Simulation summary

formula  symmetry  theory  bulk over shear modulus  longitudinal sound speed [km/s]  transverse sound speed [km/s]  mean sound speed [km/s]  Debye temperature [K]  minimum lattice thermal conductivity [W/(m K)]  experiment
SnCaO$_3$  P2$_1$/c  r2SCAN  2.54  6.08  3.09  3.46  440  1.2  SnCaO3 (orthorhombic, Pnma): longitudinal speed of sound = 6.97 km/s (polycrystal); SnCaO3 (perovskite structure, Pnma): transverse speed of sound = 3.87 km/s (polycrystal)